Cu2O(100) with 5.6 bridging OH per nm² (a model of copper's native oxide), carrying the product of O-H* + Mo(NtBu)2(NMe2)2 → O-Mo(NtBu)2(NMe2)* + HNMe2, H2 adsorbed, supercell area of 1.43 nm² | r2SCAN+rVV10 | Δμz of the cell on adsorption, with z along the outward normal and positive meaning positive end outward 0.02 e Å | adsorption-energy ZPE correction 0.06 eV | entropy of adsorption in the harmonic approximation at 250 °C and 1 bar -80 J/(mol K)
pristine W(110), MoO2Br2 adsorbed, supercell area of 1.13 nm² | r2SCAN+rVV10 (remark: a lower, reacted state exists) | Δμz of the cell on adsorption, with z along the outward normal and positive meaning positive end outward 0.22 e Å | work function change upon adsorption -0.36 eV | adsorption-energy ZPE correction 0.01 eV | entropy of adsorption in the harmonic approximation at 250 °C and 1 bar -200 J/(mol K)
bare cubic TaN(100), distorted, (dimethylamino)trimethylsilane adsorbed, 1.54 nm² cell | r2SCAN+rVV10 (remark: a structure isn't fully relaxed; the ideal slab's distortion is peculiar to this cell) | Δμz of the cell on adsorption, with z along the outward normal and positive meaning positive end outward 0.71 e Å | work function change upon adsorption -0.86 eV | adsorption-energy ZPE correction 0.07 eV | entropy of adsorption in the harmonic approximation at 250 °C and 1 bar -226 J/(mol K)
α-cristobalite SiO2(101) with 4.9 OCH3 per nm², Mo(CO)6 adsorbed, 1.63 nm² cell | r2SCAN+rVV10 (remark: a lower, reacted state exists) | Δμz of the cell on adsorption, with z along the outward normal and positive meaning positive end outward -0.28 e Å | adsorption-energy ZPE correction 0.02 eV | entropy of adsorption in the harmonic approximation at 250 °C and 1 bar -173 J/(mol K)
bare TiN(100) surface, bis(1-dimethylamino-2-propoxo)copper adsorbed, supercell area of 1.78 nm² | r2SCAN+rVV10 (remark: the adsorbed molecule has a nearly broken bond) | Δμz of the cell on adsorption, with z along the outward normal and positive meaning positive end outward 0.76 e Å | work function change upon adsorption -0.77 eV | adsorption-energy ZPE correction 0.02 eV | entropy of adsorption in the harmonic approximation at 250 °C and 1 bar -231 J/(mol K)
pristine Ru(10-10), MoOCl4 adsorbed, supercell area of 0.92 nm² | r2SCAN+rVV10 (remark: a bond of the adsorbed molecule is much longer than in the gas; r2SCAN+rVV10's magnetism here may be an artefact) | Δμz of the cell on adsorption, with z along the outward normal and positive meaning positive end outward -0.53 e Å | work function change upon adsorption 1.05 eV | adsorption-energy ZPE correction 0.00 eV | entropy of adsorption in the harmonic approximation at 250 °C and 1 bar -195 J/(mol K)
amorphous Si3N4 with 4.3 NH2 and 4.3 NH per nm², carrying the product of Mo(MeCp)(CO)2(NO) → Mo(MeCp)(CO)(NO)* + CO, H2 adsorbed, supercell area of 1.16 nm² | r2SCAN+rVV10 (remark: one patch of a glass that a learned potential made; the reference surface relaxed to a lower form; the slab has a lower form) | Δμz of the cell on adsorption, with z along the outward normal and positive meaning positive end outward 0.02 e Å | adsorption-energy ZPE correction 0.08 eV
pristine Cu(110), tricarbonyl(trimethylenemethane)ruthenium adsorbed, supercell area of 1.08 nm² | r2SCAN+rVV10 (remark: the adsorbed molecule has a nearly broken bond) | Δμz of the cell on adsorption, with z along the outward normal and positive meaning positive end outward -0.07 e Å | work function change upon adsorption 0.07 eV | adsorption-energy ZPE correction -0.08 eV | entropy of adsorption in the harmonic approximation at 250 °C and 1 bar -206 J/(mol K)
disordered RuO2 layer on Ru(0001), with 3.8 OH per nm² (a model of ruthenium's native oxide), H2 adsorbed on a full inhibitor layer of acetylacetone (enol) (bound by Hacac + OH* → C5H7O2* + H2O; 2.5 per nm²), 1.57 nm² cell | r2SCAN+rVV10 (remark: one patch of a glass that a learned potential made) | Δμz of the cell on adsorption, with z along the outward normal and positive meaning positive end outward -0.01 e Å | work function change upon adsorption 0.02 eV | adsorption-energy ZPE correction 0.06 eV | entropy of adsorption in the harmonic approximation at 250 °C and 1 bar -75 J/(mol K)
bare NiSi(010) slab cut from the Pnma cell with b as its shortest edge, (cyclopentadienyl)tris(dimethylamido)hafnium adsorbed, supercell area of 1.13 nm² | r2SCAN+rVV10 (remark: the slab has a lower form) | Δμz of the cell on adsorption, with z along the outward normal and positive meaning positive end outward 1.07 e Å | work function change upon adsorption -1.71 eV | adsorption-energy ZPE correction 0.09 eV | entropy of adsorption in the harmonic approximation at 250 °C and 1 bar -272 J/(mol K)
a-HfO2 slab with 6.7 surface OH per nm², bis(tert-butylimido)bis(dimethylamido)molybdenum adsorbed, supercell area of 2.39 nm² | r2SCAN+rVV10 (remark: one patch of a glass that a learned potential made) | Δμz of the cell on adsorption, with z along the outward normal and positive meaning positive end outward 0.63 e Å | adsorption-energy ZPE correction 0.15 eV | entropy of adsorption in the harmonic approximation at 250 °C and 1 bar -299 J/(mol K)
Si(100)-(2×1) with two Cl per dimer, one on each dimer atom, (cyclopentadienyl)tris(dimethylamido)hafnium adsorbed, supercell area of 1.18 nm² | r2SCAN+rVV10 (remark: an electron probably moves on adsorption) | Δμz of the cell on adsorption, with z along the outward normal and positive meaning positive end outward 0.13 e Å | adsorption-energy ZPE correction 0.03 eV | entropy of adsorption in the harmonic approximation at 250 °C and 1 bar -209 J/(mol K)
bare NiAl(110), MoF6 adsorbed, 0.92 nm² cell | r2SCAN+rVV10 (remark: the adsorbed molecule has a nearly broken bond) | Δμz of the cell on adsorption, with z along the outward normal and positive meaning positive end outward -0.52 e Å | work function change upon adsorption 1.02 eV | adsorption-energy ZPE correction -0.01 eV | entropy of adsorption in the harmonic approximation at 250 °C and 1 bar -174 J/(mol K)
Ge(100)-(2×1) with two H per dimer, one on each dimer atom, HfCl4 adsorbed, supercell area of 1.28 nm² | r2SCAN+rVV10 | Δμz of the cell on adsorption, with z along the outward normal and positive meaning positive end outward -0.27 e Å | adsorption-energy ZPE correction 0.01 eV | entropy of adsorption in the harmonic approximation at 250 °C and 1 bar -161 J/(mol K)
bare tetragonal W2N(001) (β-Mo2N structure type), MoCl5 adsorbed, supercell area of 1.46 nm² | r2SCAN+rVV10 (remark: the slab has a lower form) | Δμz of the cell on adsorption, with z along the outward normal and positive meaning positive end outward -0.86 e Å | work function change upon adsorption 1.06 eV | adsorption-energy ZPE correction 0.05 eV | entropy of adsorption in the harmonic approximation at 250 °C and 1 bar -224 J/(mol K)
hydroxylated wz-ZnO(0001) slab with a bridging OH surface density of 5.6 nm⁻², MoOCl4 adsorbed, supercell area of 1.08 nm² | r2SCAN+rVV10 (remark: a lower, reacted state exists; includes a rearrangement of the surface; the polar slab has an unscreened field) | Δμz of the cell on adsorption, with z along the outward normal and positive meaning positive end outward -1.71 e Å | adsorption-energy ZPE correction 0.08 eV